First-principles data

According to PBEsol on HSE06 geometries, an interstitial H atom adjacent to Hf-site W in ordered Hf0.5Zr0.5O2 in Pc (polar orthorhombic phase, Hf and Zr in alternate (001) planes, charge 0, spin 1/2, about C1 symmetry, nucleus: Zr with 7 O at 2.04 to 2.26 Å, 3.49 Å from the atom with the most spin) (remark: hardly checked against measurements for such a metal; the isotropic part lacks core polarization) has an axial ⁹¹Zr hyperfine coupling b (A∥ = a + 2b) of 0.38 MHz.
At the r2SCAN on HSE06 geometries level, Zr-site Y adjacent to Zr-site Nb in monoclinic ZrO2 in P21/c (charge -1, spin 1/2, about C1 symmetry, nucleus: Zr with 7 O at 2.05 to 2.28 Å, 3.42 Å from the atom with the most spin) (remark: hardly checked against measurements for such a metal; the isotropic part lacks core polarization; in a test radical the isotropic part was over 25% off the all-electron value) shows an axial ⁹¹Zr hyperfine coupling b (A∥ = a + 2b) of -0.44 MHz.